First-principles data

crystal	symmetry	system	functional	result
VAu intermetallic	P4/nmm, No. 129	neutral missing vanadium atom (Va_{V}), 32-atom supercell	r2SCAN+rVV10	density of states N(E) averaged over approximately E_F ± 0.4 eV 0.972 states/eV per atom
Nb5W2Mo5 intermetallic	C2/m, No. 12	neutral missing Mo atom (VMo) (next to 2 Mo and 6 Nb), 36-atom supercell	BEEF-vdW	density of states N(E) averaged over approximately E_F ± 0.4 eV 0.711 states/eV per atom
TaPt9Ga2 intermetallic	P4/mmm, No. 123	neutral missing Pt atom (VPt) (site 1 of 4), 24-atom supercell	r2SCAN+SOC	density of states N(E) averaged over approximately E_F ± 0.4 eV 0.427 states/eV per atom
ZrIr2 intermetallic	Fd-3m, No. 227	-	mBEEF	density of states N(E) averaged over approximately E_F ± 0.4 eV 0.891 states/eV per atom
L12 AlNi3	-	Al-site As (AsAl), 1 in every 8 substituted	r²SCAN	density of states N(E) averaged over approximately E_F ± 0.4 eV 0.629 states/eV per atom; spin polarization around the Fermi energy -45.65 %; cell spin magnetic moment 6.342 μ_B; largest single-site spin moment (m_max) 0.321 μ_B
Y2Pt3NiGe4	C222	La substituting for Y, 1 in 6	r²SCAN	density of states N(E) averaged over approximately E_F ± 0.4 eV 0.506 states/eV per atom
C5Ge2Si7	Imm2, No. 44	Ge-site Sn (SnGe), 1 in every 4 substituted	GGA-PBEsol	density of states N(E) averaged over approximately E_F ± 0.4 eV 0.153 states/eV per atom
SrCo2Ga3 intermetallic	Cmcm, No. 63	Co-site Ni (NiCo), 1 in every 8 substituted	GGA-PBEsol	density of states N(E) averaged over approximately E_F ± 0.4 eV 0.687 states/eV per atom